DFT results

Within r2SCAN+rVV10, C14H26AuF6N10Ni2O4P (#2) is found to have an absolute value of eQV_zz/h at the gold nucleus of 706 MHz and a highest NQR transition frequency for Au of 353 MHz.
Within DFT (r2SCAN), Ti2AuZn (#47) is found to have an absolute value of eQV_zz/h at the gold nucleus of 225 MHz and a highest NQR transition frequency for Au of 115 MHz.
MnAuSb2 (Pm) was studied in DFT (r2SCAN), where its absolute value of eQV_zz/h at the gold nucleus equals 39.3 MHz and its highest NQR transition frequency for Au equals 19.8 MHz.
Cs2AuBr4 (#123) was studied in r2SCAN+rVV10, where its absolute value of eQV_zz/h at the gold nucleus equals 278 MHz and its highest NQR transition frequency for Au equals 139 MHz.